Crystal & Case & Method & Remark & Base-10 log of the rate constant for penetrating the sheet in s⁻¹, from the site reached on landing from above, at 25 °C & Base-10 log of the rate constant for penetrating the sheet in s⁻¹, from the site reached on landing from above, at 400 °C \\
\hline
one F atom on suspended monolayer hexagonal BN with a 21.8° tilt boundary composed of pentagon and heptagon rings that has N–N bonds & the relaxed defect's two sides differ, and one is called the upper & transition-state theory on rev-vdW-DF2 on r²SCAN+rVV10 geometries & not checked against measurements; bonds of the sheet break open; the atom probably desorbs more easily than it passes; rough, by a factor of ten or more; no tunnelling & -56.7 & -18.1 \\